HSE06 predicts that a S atom occupying an O lattice site (S_O) in baddeleyite-type HfO2 (on the 4e site with 3 Hf + 1 O neighbours at a mean 2.19 Å) has a d_min(S–O), q = +6 of 1.51 Å, an off-centre displacement of the S atom at charge +6 of 1.34 Å, a d_min(S–O), q = +4 of 1.62 Å, an off-centre displacement of the S atom at charge +4 of 1.94 Å, a d_min(S–O), q = +2 of 1.71 Å and an off-centre displacement of the S atom at charge +2 of 1.36 Å. DD-RSH-CAM predicts that S on O's site in HfSiO4 (I41/amd) has a d_min(S–O), q = +4 of 1.59 Å, an off-centre displacement of the S atom at charge +4 of 1.05 Å, a d_min(S–O), q = +2 of 1.65 Å, an off-centre displacement of the S atom at charge +2 of 0.75 Å, a d_min(S–Si), q = 0 of 1.99 Å and an off-centre displacement of the S atom at charge 0 of 0.10 Å. r2SCAN predicts that a S atom occupying an O lattice site (S_O) in rhombohedral LiNbO3 (R3c) has a d_min(S–O), q = +6 of 1.57 Å, an off-centre displacement of the S atom at charge +6 of 2.17 Å, a d_min(S–O), q = +2 of 1.68 Å and an off-centre displacement of the S atom at charge +2 of 0.67 Å. DD-RSH-CAM gives a S atom occupying an O lattice site (S_O) in monoclinic ZrO2 (on the 4e site with 3 Zr + 1 O neighbours at a mean 2.21 Å) a d_min(S–O), q = +6 of 1.49 Å, an off-centre displacement of the S atom at charge +6 of 1.30 Å, a d_min(S–O), q = +4 of 1.55 Å, an off-centre displacement of the S atom at charge +4 of 0.98 Å, a d_min(S–O), q = +2 of 1.66 Å and an off-centre displacement of the S atom at charge +2 of 1.42 Å.